| formula | symmetry | system | method | remark | ΔE_sub [eV] |
|---|---|---|---|---|---|
| intermetallic Ir8In | I4/mmm, No. 139 | copper at the iridium position (next to 2 In and 10 Ir), 1 in 24 | MACE-MPA-0 (machine-learned potential) | - | 0.03 |
| YB2C2 | I4/mcm | Sr substituting for Y, 1 in 8 | MACE-MPA-0 (machine-learned potential) | - | 1.27 |
| AlIn3P3Sb | Pm, No. 6 | arsenic at the antimony position, 1 in 4 | BLYP+D3 | doubtful: it includes the strain energy of another functional's geometry | -0.71 |
| intermetallic Rh8Pt3 | C2/m, No. 12 | gold at the rhodium position (site 1 of 4), 1 in 24 | GGA-PBEsol | - | 0.62 |